DFT results

Q: What does r2SCAN give for an O atom (bonded to 2 In and 1 Ga; 3.01 Å from the defect) at an O vacancy holding one H (charge +1; as H on metal; the missing O was bonded to 3 In; nearest metals In at 2.2 Å, In at 2.2 Å, In at 3.0 Å, Zn at 3.2 Å and In at 3.7 Å) in a-InGaZnO4 at a low density of 4.75 g/cm³ (remark: such values missed their lab check; a learned potential made the glass)?
A: The quadrupole coupling C_Q of ¹⁷O is 4.97 MHz and the field-gradient asymmetry η is 0.58.

Q: What does LAK on r2SCAN geometries give for an O atom (neighbours In at 2.09 Å (which has 5 O), In at 2.11 Å (6 O), In at 2.20 Å (6 O); 2.98 Å from the defect) at an O vacancy holding one H (charge -1; as H on metal; the missing O was bonded to 3 In and 1 Ga; nearest metals In at 2.1 Å, Ga at 2.2 Å, In at 2.5 Å, In at 2.7 Å and In at 3.7 Å) in a-InGaO (In:Ga = 3:1) (remark: such values missed their lab check; a learned potential made the glass; it may ionize in a larger cell; metals trap two of the electrons, and in HSE06 such forms are almost never as stable as charge +1)?
A: The quadrupole coupling C_Q of ¹⁷O is 5.25 MHz and the field-gradient asymmetry η is 0.36.

Task: estimate the LAK on r2SCAN geometries result for an O atom (bonded to 2 In and 1 Ga; 2.73 Å from the defect) at an O vacancy holding two H (charge 0; as two H on metals; the missing O was bonded to 2 In and 1 Zn; nearest metals In at 2.1 Å, In at 2.1 Å, Zn at 2.2 Å, In at 3.2 Å and Zn at 3.2 Å) in amorphous In-Ga-Zn-O (In:Ga:Zn = 5:1:3) (remark: such values missed their lab check; a learned potential made the glass).
Answer: quadrupole coupling C_Q of ¹⁷O 3.59 MHz

Q: What does LAK on r2SCAN geometries give for an O atom (bonded to 3 In and 1 Zn at 2.00 to 2.41 Å) in amorphous In-Ga-Zn oxide (In:Ga:Zn = 4:1:1) (defect-free, quenched sample 3) (remark: such values missed their lab check; a learned potential made the glass)?
A: The quadrupole coupling C_Q of ¹⁷O is -0.80 MHz.

Q: What does r2SCAN give for an O atom (bonded to 3 Ga; 3.24 Å from the defect) at interstitial H (charge +1; as a hydroxyl; nearest metals Ga at 2.4 Å, In at 2.6 Å, Ga at 2.9 Å, In at 3.0 Å and In at 3.2 Å) in amorphous In-Ga oxide (In:Ga = 1:1) (remark: such values missed their lab check; a learned potential made the glass)?
A: The quadrupole coupling C_Q of ¹⁷O is 4.25 MHz and the field-gradient asymmetry η is 0.68.

Q: What does r2SCAN give for an O atom (bonded to 3 Ga at 1.84 to 1.91 Å) (the lower in coupling of 2 such) in am-Ga2O3 (non-defective cell, melt-quench realization 1) (remark: such values missed their lab check; a learned potential made the glass)?
A: The quadrupole coupling C_Q of ¹⁷O is 4.57 MHz and the field-gradient asymmetry η is 0.71.

Task: estimate the r2SCAN result for an O atom (bonded to 3 In and 1 Ga; 2.49 Å from the defect) at an O vacancy holding one H (charge -1; as H on metal; the missing O was bonded to 2 In and 2 Ga; nearest metals Ga at 2.0 Å, In at 2.1 Å, In at 2.2 Å, Ga at 2.2 Å and In at 3.5 Å) in amorphous In-Ga-Zn-O (In:Ga:Zn = 3:2:1) (remark: such values missed their lab check; a learned potential made the glass; metals trap two of the electrons, and in HSE06 such forms are almost never as stable as charge +1).
Answer: quadrupole coupling C_Q of ¹⁷O -3.51 MHz and field-gradient asymmetry η 0.41

Task: estimate the r2SCAN with semicore states result for an O atom (bonded to 1 In and 3 Zn at 1.96 to 2.13 Å) (the higher in coupling of 2 such) in a-InZnO (In:Zn = 1:5) (non-defective cell, melt-quench realization 2) (remark: such values missed their lab check; a learned potential made the glass).
Answer: quadrupole coupling C_Q of ¹⁷O 1.83 MHz

Q: What does HSE06 on r2SCAN geometries give for an O atom (bonded to 1 Ga and 2 Zn; to 1 Ga and 3 Zn without the defect; 2.66 Å from the defect) at interstitial H (charge +1; as a hydroxyl; nearest metals Ga at 2.4 Å, Ga at 2.6 Å, Zn at 2.6 Å, Zn at 2.6 Å and Zn at 2.6 Å) in a-GaZnO (Ga:Zn = 1:1) (remark: such values missed their lab check; a learned potential made the glass; includes a lasting rearrangement of the glass)?
A: The quadrupole coupling C_Q of ¹⁷O is 5.18 MHz.

Task: estimate the r2SCAN with semicore states result for an O atom (bonded to 1 In and 2 Ga at 1.81 to 2.09 Å) in amorphous In-Ga-Zn-O (In:Ga:Zn = 2:2:1) (non-defective cell, melt-quench realization 1) (remark: such values missed their lab check; a learned potential made the glass).
Answer: quadrupole coupling C_Q of ¹⁷O 3.32 MHz

Q: What does r2SCAN with semicore states give for an O atom (bonded to 2 Ga and 1 Zn at 1.87 to 2.08 Å) (the higher in coupling of 2 such) in amorphous Ga-Zn oxide (Ga:Zn = 2:1) (defect-free, quenched sample 1) (remark: such values missed their lab check; a learned potential made the glass)?
A: The quadrupole coupling C_Q of ¹⁷O is 5.51 MHz.

Q: What does HSE06 on r2SCAN geometries give for an O atom (bonded to 1 In, 1 Ga and 2 Zn; 3.28 Å from the defect) at an O vacancy (charge 0; the missing O was bonded to 3 In; nearest metals In at 1.7 Å, In at 2.0 Å, In at 2.6 Å, Zn at 3.3 Å and In at 3.6 Å) in amorphous In-Ga-Zn-O (In:Ga:Zn = 3:1:1) (remark: such values missed their lab check; a learned potential made the glass)?
A: The quadrupole coupling C_Q of ¹⁷O is -3.05 MHz.

Q: What does r2SCAN with semicore states give for an O atom (bonded to 1 In and 2 Ga at 1.82 to 2.12 Å) in amorphous In-Ga-Zn-O (In:Ga:Zn = 1:3:2) (non-defective cell, melt-quench realization 1) (remark: such values missed their lab check; a learned potential made the glass)?
A: The quadrupole coupling C_Q of ¹⁷O is 4.36 MHz.

Task: estimate the LAK on r2SCAN geometries result for an O atom (bonded to 1 In, 2 Ga and 1 Zn at 1.86 to 2.37 Å) in amorphous In-Ga-Zn oxide (In:Ga:Zn = 1:2:1) (defect-free, quenched sample 3) (remark: such values missed their lab check; a learned potential made the glass).
Answer: quadrupole coupling C_Q of ¹⁷O 4.06 MHz

Q: What does HSE06 on r2SCAN geometries give for an O atom (bonded to 1 In, 1 Ga and 1 Zn at 1.81 to 2.13 Å) in amorphous In-Ga-Zn-O (In:Ga:Zn = 2:1:1) (non-defective cell, melt-quench realization 6) (remark: such values missed their lab check; a learned potential made the glass)?
A: The quadrupole coupling C_Q of ¹⁷O is 4.23 MHz.

Task: estimate the HSE06 on r2SCAN geometries result for an O atom (bonded to 4 In; 3.32 Å from the defect) at interstitial H (charge -1; as H on metal; nearest metals In at 1.7 Å, In at 2.2 Å, Zn at 2.3 Å, Zn at 3.4 Å and In at 3.5 Å) in amorphous In-Ga-Zn-O (In:Ga:Zn = 10:1:1) (remark: such values missed their lab check; a learned potential made the glass; usually not the lowest form at this charge; includes a lasting rearrangement of the glass).
Answer: quadrupole coupling C_Q of ¹⁷O -1.69 MHz

Q: What does r2SCAN give for an O atom (bonded to 1 In, 1 Ga and 1 Zn at 1.78 to 2.08 Å) in amorphous In-Ga-Zn oxide (In:Ga:Zn = 1:3:6) (defect-free, quenched sample 2) (remark: such values missed their lab check; a learned potential made the glass)?
A: The quadrupole coupling C_Q of ¹⁷O is 5.30 MHz and the field-gradient asymmetry η is 0.31.

Q: What does r2SCAN give for an O atom (bonded to 1 In and 3 Zn; 3.46 Å from the defect) at interstitial H (charge -1; as a hydroxyl; nearest metals Zn at 2.0 Å, Zn at 2.2 Å, Zn at 2.6 Å, In at 2.6 Å and Zn at 2.7 Å) in a-InZnO (In:Zn = 1:3) (remark: such values missed their lab check; a learned potential made the glass; it may ionize in a larger cell; metals trap two of the electrons, and in HSE06 such forms are almost never as stable as charge +1)?
A: The quadrupole coupling C_Q of ¹⁷O is 2.38 MHz and the field-gradient asymmetry η is 0.47.

Q: What does LAK on r2SCAN geometries give for an O atom (bonded to 3 In and 1 Zn; 3.16 Å from the defect) at an O vacancy holding one H (charge -1; as H on metal; the missing O was bonded to 4 Zn; nearest metals Zn at 1.5 Å, Zn at 1.7 Å, In at 2.1 Å, Zn at 2.7 Å and Zn at 3.3 Å) in amorphous In-Ga-Zn oxide (In:Ga:Zn = 1:1:4) (remark: such values missed their lab check; a learned potential made the glass; it may ionize in a larger cell; metals trap two of the electrons, and in HSE06 such forms are almost never as stable as charge +1)?
A: The quadrupole coupling C_Q of ¹⁷O is 2.29 MHz.

Task: estimate the r2SCAN result for an O atom (bonded to 2 In and 1 Ga; 2.64 Å from the defect) at an O vacancy holding two H (charge +2; as one H on metal and a hydroxyl; the missing O was bonded to 4 In; nearest metals In at 2.1 Å, In at 2.3 Å, In at 2.6 Å, In at 2.6 Å and In at 3.3 Å) in amorphous In-Ga-Zn-O (In:Ga:Zn = 4:2:3) (remark: such values missed their lab check; a learned potential made the glass).
Answer: quadrupole coupling C_Q of ¹⁷O 3.86 MHz and field-gradient asymmetry η 0.82

Q: What does HSE06 on r2SCAN geometries give for an O atom (bonded to 2 In and 1 Ga at 1.82 to 2.15 Å) in amorphous In-Ga-Zn-O (In:Ga:Zn = 1:1:2) (non-defective cell, melt-quench realization 1) (remark: such values missed their lab check; a learned potential made the glass)?
A: The quadrupole coupling C_Q of ¹⁷O is 5.35 MHz.

Q: What does LAK on r2SCAN geometries give for an O atom (bonded to 3 Ga; 3.57 Å from the defect) at interstitial H (charge +1; as a hydroxyl; nearest metals In at 2.4 Å, Ga at 2.5 Å, Ga at 2.6 Å, Ga at 2.8 Å and Ga at 3.0 Å) in amorphous In-Ga-Zn-O (In:Ga:Zn = 1:4:1) (remark: such values missed their lab check; a learned potential made the glass)?
A: The quadrupole coupling C_Q of ¹⁷O is 3.70 MHz.

Q: What does HSE06 on r2SCAN geometries give for an O atom (bonded to 1 In and 3 Zn; 3.61 Å from the defect) at an O vacancy (charge 0; the missing O was bonded to 4 In; nearest metals In at 1.9 Å, In at 2.1 Å, In at 2.2 Å, In at 2.4 Å and Zn at 3.5 Å) in a-InZnO (In:Zn = 1:1) (remark: such values missed their lab check; a learned potential made the glass; it may ionize in a larger cell; the sign means little, as η is near 1)?
A: The quadrupole coupling C_Q of ¹⁷O is -3.41 MHz.